Computed values

Q: What does PBEsol ΔSCF on r2SCAN+rVV10 geometries give for a surface Ti atom (bonded to 3 N, and to 2 O of the adsorbate; 0.9 Å above the adsorbate-free surface's top heavy atom) beside intact adsorbed RuO4 on TiN(111) with a full NH adlayer extending the nitrogen sublattice (adsorbed at an areal density of 1.08/nm²) (remark: its lab check passed, but had no case like this; an idealized termination; a bond of the surface opens)?
A: The XPS chemical shift of Ti 2p3/2 from the substrate component is 0.73 eV.

Task: estimate the HSE06+rVV10 on r2SCAN+rVV10 geometries result for Cs adatom on a free-standing 1H-MoTe2 monolayer containing a single top-layer Te vacancy (remark: the same calculation in r2SCAN+rVV10 missed its lab check).
Answer: −ΔE_ads at the most stable site, relative to the free atom 3.11 eV, relative energy of the permeation transition state (reference: isolated atom) 2.24 eV, most favourable site energy, adatom on the perfect sheet taken as zero -1.32 eV and relative energy of the pass-through transition state (zero: adatom on pristine sheet) 4.02 eV

Q: What does HSE06 hybrid DFT give for Zr on Al's site next to a vacancy of Al in wurtzite AlN (space group P63mc) (charge +1, spin 3/2, about Cs symmetry, nucleus: Al with 4 N at 1.87 to 1.88 Å, 1.88 Å from the atom with the most spin, mean of 2 alike) (remark: the ground state is unsure; the isotropic part lacks core polarization)?
A: The smallest-magnitude principal value of the ²⁷Al hyperfine tensor is -8.99 MHz, the principal ²⁷Al hyperfine coupling of second-largest magnitude is -9.98 MHz and the principal ²⁷Al hyperfine coupling of largest magnitude is -10.2 MHz.

Task: estimate the HSE06 on r2SCAN geometries result for GaAlAs2:Te (P-4m2, 6.25% of As sites, [Te] = 1.4×10²¹ cm⁻³) (ordered-alloy model without spin-orbit coupling, periodic arrangement of neutral dopant atoms, undoped bulk r2SCAN cell dimensions) (remark: not checked against measurements).
Answer: no. of mobile electrons per dopant atom 1 and calculated band gap Eg of the undoped host 1.824 eV

Task: estimate the r2SCAN meta-GGA result for an O atom (bonded to 2 In, 1 Ga and 1 Zn; to 1 In, 1 Ga and 1 Zn without the defect; 2.33 Å from the defect) at an O vacancy with one H 2.2 Å away (charge -1; as H on metal; the missing O was bonded to 1 Ga and 2 Zn; the metals nearest to the vacant site are In at 1.6 Å, In at 1.8 Å, Ga at 2.5 Å, Zn at 2.6 Å and Zn at 3.2 Å) in amorphous oxide with a metal composition of In:Ga:Zn = 2:1:3 (remark: such values missed their lab check; a learned potential made the glass; the structure isn't a minimum in HSE06; metals trap two of the electrons, and in HSE06 such forms are almost never as stable as charge +1; includes a lasting rearrangement of the glass).
Answer: C_Q (e²qQ/h) of ¹⁷O 2.15 MHz and quadrupolar asymmetry parameter ηQ 0.15

Task: estimate the HSE06-D3(BJ)//r2SCAN+rVV10 with a CCSD(T) cluster correction result for the etch step (*N)SiF3 + H2O(g) → *NH + SiF3(OH)(g) (H2O breaking the last Si-N back bond; once the site has reacted with 2 HF; the site also has a dative bond to *NH2) on β-Si3N4(10-10) with 4.5 NH2 and 4.5 NH per nm² (1.32 nm² cell) (remark: r2SCAN+rVV10 missed its lab check on barriers; a higher saddle may lie on the way).
Answer: activation barrier relative to the adsorbed reactants 0.94 eV and energy of the transition state with respect to the infinitely separated reactants 0.34 eV

Q: What does r2SCAN+rVV10 give for W(NtBu)2(NMe2)2 adsorbed on hydroxylated rutile SnO2(110), with 4.7 terminal OH and 4.7 bridging OH per nm² (undissociated, 0.58 molecules/nm²) (remark: not checked against measurements; the gap nearly closes, so it's sensitive to the cell and method; depends on the slab's thickness; at best metastable, as a reacted form is lower in r2SCAN+rVV10)?
A: The adsorption energy (negative if bound) is -0.97 eV.

Task: estimate the PBEsol ΔSCF on r2SCAN+rVV10 geometries result for an O atom (in F4HO2W; bonded to H and O; donating an H bond to O) of the adsorbed product of the step O-WF5* + H2O2 → O-WF4(OOH)* + HF (earlier: WF6 binds at O-H and loses F as HF) on α-cristobalite SiO2(101) with 4.9 single silanols per nm² (coverage 0.61 per nm²) (remark: not checked against measurements; the product may have lower forms; less sure, as electrons probably drifted into a level that the hole pulls down).
Answer: O 1s XPS chemical shift vs. O bonded to both H and O in the free H2O2 molecule -1.34 eV

Q: What does r2SCAN+rVV10 give for an unsupported ultrathin film of rutile-phase GeO2 (P42/mnm) consisting of 6 cation planes parallel to (101) (2×1 surface supercell (46 Å²), each surface carrying 2 substitutional NH on O sites) (remark: not checked against measurements; sensitive to the arrangement of H; the k-mesh can miss a band edge)?
A: The mean electron affinity χ of the two faces, referenced to the bulk conduction band minimum is 4.86 eV.

Task: estimate the B3LYP-D4/C-PCM result for the first transition state in the aqueous oxidation of the Ge-H bond of Ge(GeH3)F2-H (a cluster model of germanium) by peracetic acid (3 further explicit waters, etchant at 1 mol/L, multistep oxidation; at this point: Ge-O forms and H transfer).
Answer: Ge-H bond distance (bond to the leaving group) 1.532 Å, imaginary-mode frequency νi (magnitude) 440 1/cm, forming Ge–O bond distance 2.248 Å and ∠(incoming group···central atom–leaving group) 80 deg

Q: What does PBEsol on HSE06 geometries give for B_N in zinc-blende BN (charge -1, spin 1/2, about C3v symmetry, nucleus: B with 3 N at 1.55 Å and 1 B at 1.73 Å, 1.73 Å from the atom with the most spin)?
A: The isotropic ¹¹B hyperfine coupling constant is 144 MHz, the dipolar hyperfine coupling T of ¹¹B (A∥ = a_iso + 2T) is 26.1 MHz, the nuclear quadrupole coupling constant of ¹¹B is -0.13 MHz and the atomic spin population (Voronoi partitioning) is 0.279 electrons.

Q: What does r2SCAN meta-GGA give for Li on Al's site in α-Al2O3 (space group R-3c) (net spin 2 μB at charge +2 and 1 μB at charge +1) (remark: the spin is unsure; one charge would lose its carrier to a band; this method missed its lab check)?
A: The (+2/+1) CTL above the VBM is -0.24 eV and the (+2/+1) CTL below the CBM is 7.40 eV.

Task: estimate the DD-PBE0 on HSE06 geometries result for Os on Si's site in 4H-SiC (space group P63mc) (4H polytype, charge +1, spin 1/2, on the quasi-cubic site of Si, about Cs symmetry, nucleus: C with 4 Si at 1.87 to 1.89 Å, 4.38 Å from the atom with the most spin, mean of 2 alike).
Answer: ¹³C Fermi contact term a 2.08 MHz, anisotropic ¹³C HFC A_aniso (A∥ = A_iso + 2A_aniso) 0.93 MHz and atomic spin population (Voronoi partitioning) 0.008 electrons

Q: What does ωB97M-V/SMD//B3LYP-D4 with no outer waters give for aqueous [Fe(C4H4O6)(OH)(H2O)3]⁻ (distorted trigonal bipyramidal, quintet, ligand bound by 1 carboxyl O, protonated at alcohol O ×2; ligand, in any protonation state: L-tartrate)?
A: The WBI(Fe–O_carboxyl) is 0.21, the Wiberg bond order of the Fe–hydroxide bond is 0.40, the smallest Wiberg bond order among the Fe–OH2 bonds is 0.13 and the highest WBI among the Fe–H2O bonds is 0.16.

Q: What does r2SCAN+rVV10 give for a shorted capacitor of polar (Pca21) Hf0.5Zr0.5O2 (001) between W(110) electrodes (8 cation planes thick, ordered alloy, bcc W strained to fit the film, abrupt single-domain model, polarization counted from cubic fluorite, with Mo in place of all the outermost cations and 1 O added for each outermost cation at its top interface, polarized toward the top interface, at the interface that the polarization points away from) (remark: not checked against measurements)?
A: The areal number density of film O to electrode W contacts is 18.9 per nm², the closest O(film)···W(electrode) contact is 2.06 Å, the average O–W contact length (O in the film, W in the electrode) is 2.18 Å, the areal number density of film Zr to electrode W contacts is 13.9 per nm², the closest Zr(film)···W(electrode) contact is 2.94 Å and the average Zr–W contact length (Zr in the film, W in the electrode) is 3.43 Å.

Q: What does r2SCAN+rVV10//rev-vdW-DF2 give for the reaction Rh(C2H4)2(Cp)* → Rh(cyclo[CCHCHCHCH])(C2H4)2* + H* on Rh(211) precovered with 11.2 H per nm² (1.78 nm² cell) (remark: the same calculation in rev-vdW-DF2 missed its lab check on clean surfaces' barriers; an adsorbate's ring lies on the surface, and has nearly left its metal; an adsorbed state may be short-lived; the slab's lower magnetic state isn't used)?
A: The activation barrier relative to the adsorbed reactant is 0.71 eV.

Task: estimate the DFT (PBEsol) result for Ge_Zr in monoclinic ZrO2 (space group P2_1/c) (neutral charge state).
Answer: minimum germanium–oxygen separation r_min 1.88 Å, spring constant for stretching between germanium and the closest oxygen atom 7.6 eV/Å², 2nd shortest Ge-O interatomic distance around Ge 1.92 Å, k_stretch(Ge–O) for the 2nd closest O atom to Ge 4.4 eV/Å², 3rd shortest Ge–O interatomic distance 1.94 Å and Ge–O bond-stretching force constant k (3rd closest O atom) 4.9 eV/Å²

Q: What does DD-PBE0 on HSE06 geometries give for the O_i-Si_La complex in hexagonal La2O3 (space group P-3m1) (charge 0, spin 1/2, about C1 symmetry, nucleus: La with 7 O at 2.37 to 2.72 Å, 2.49 Å from the atom with the most spin) (remark: this charge is never the stable one; the isotropic part lacks core polarization)?
A: The ¹³⁹La Fermi contact hyperfine coupling is 73.9 MHz and the lanthanum-139 axial hyperfine parameter b (with A∥ = a + 2b) is 28.9 MHz.

Q: What does r2SCAN+rVV10 + harmonic transition-state theory on rescaled rev-vdW-DF2 geometries and vibrations give for inward transport of atomic nitrogen at the ScSi (010) facet terminated by scandium (lattice constants c < a < b, 1.7 N atoms/nm², from the most stable on-surface site down to the most stable site within 2.15 Å of the surface) (remark: not checked against measurements; run without spin, though it may be magnetic)?
A: The log10 k (k in s⁻¹) at 200 °C is -5.0, the log10 k (k in s⁻¹) at 300 °C is -1.9 and the log10 k (k in s⁻¹) at 400 °C is 0.3.

Q: What does rev-vdW-DF2 + harmonic transition-state theory give for O diffusion into the Ru(0001) surface (6 O adatoms per cell (10.5 per nm²), the least tightly bound one going from its lowest-energy adsorbed state to its lowest-energy absorbed state up to 2.15 Å deep, the rest staying on the surface) (remark: not checked against measurements)?
A: The log10 k (k in s⁻¹) at 200 °C is -28.4, the log10 k (k in s⁻¹) at 300 °C is -21.2 and the log10 k (k in s⁻¹) at 400 °C is -16.1.

Q: What does HSE06-D3//r2SCAN+rVV10 give for SF6 on Cl-terminated Si(111), all top-layer Si dangling bonds capped by Cl (undissociated, 0.87 molecules/nm²) (remark: not checked against measurements)?
A: The adsorption energy (negative if bound) is -0.16 eV.

Task: estimate the HSE06 hybrid DFT result for the F_O-Al_Zr complex in HfZrO4 (space group Pc) (polar orthorhombic phase, Hf and Zr in alternate (001) planes, charge +1, spin 1/2, on the O site with 2 Hf and 1 Zr at a mean 2.11 Å, about C1 symmetry, nucleus: Hf with 7 O at 2.05 to 2.29 Å, 3.64 Å from the atom with the most spin) (remark: a lower, rearranged state exists).
Answer: atomic spin population (Voronoi partitioning) -0.001 electrons and integrated d spin density inside the atomic PAW sphere -0.001 electrons

Q: What does BEEF-vdW on rev-vdW-DF2 geometries give for an ordered monolayer of the amine C8H19N (R-NH2 → RNH2*, R = octyl) on pristine (110) face of NiAl (2-molecule cell, 3.46 molecules/nm²) (remark: not checked against measurements)?
A: The reaction energy per molecule relative to the uncoated surface and gas-phase molecules (negative = favorable) is -0.96 eV and the work function of the unfunctionalized surface is 4.91 eV.

Task: estimate the RPBE on r2SCAN geometries result for the recoil ejection of F from the surface of (111) surface of aluminum, initially bare, with 10.9 fluorine atoms added per square nanometer (outward normal impulse on an outermost fluorine atom bound to 1 surface aluminum atom, 0.83 nm² simulation cell at 0 K) (remark: the same calculation in r2SCAN missed its lab check on differences between elements' cohesive energies).
Answer: ΔE for removal of neutral F to infinity (all atoms frozen) 6.73 eV